Computed values

Within HSE06, cubic perovskite CsCaBr₃ (under 6 GPa pressure) is found to have a calculated energy band gap of 5.79 eV.

MgCd₄O₅ [Cm] (under 5 GPa pressure) was studied in PBEsol, where its lattice parameter along the a axis equals 11.46 Å, its unit-cell parameter b equals 3.421 Å, its lattice parameter c equals 8.496 Å, its density equals 6.335 g cm⁻³, its mean distance to the closest neighbouring atom equals 2.070 Å and its minimum first-shell distance around Mg equals 1.940 Å.

Within PET-OMat-S (machine-learned potential), Pd₃AlPb₂I₂ [Imm2] (remark: doubtful: it includes the strain energy of another functional's geometry) is found to have an enthalpy of formation of -0.29 eV/atom.

Within PBE, In₂GaAlSb₄ [P4̄m2] is found to have a K_0 of 41 GPa.

Within PBE+D3(BJ), Ga₄TeSeS₂ [P3m1] (biaxially strained by -2% in the (0001) plane) is found to have a lattice strain perpendicular to the (0001) planes of 1.131 %.

Within PBEsol, ZnSn₂O₅ [Cmcm] is found to have a lattice parameter along the a axis of 3.952 Å, a unit-cell parameter b of 10.38 Å, a lattice parameter c of 10.28 Å, a density of 6.028 g cm⁻³ and a mean distance to the closest neighbouring atom of 2.015 Å.

Within r2SCAN, BaCaZr₂O₆ [Cmmm] is found to have an atomic volume of 14.1 Å^3/atom.

ZrBr [R-3m] (+1.6% biaxial strain in the (0001) plane) was studied in vdW-DF-cx (remark: doubtful), where its density of states within about 0.2 eV of the Fermi energy equals 0.172 states/eV per atom.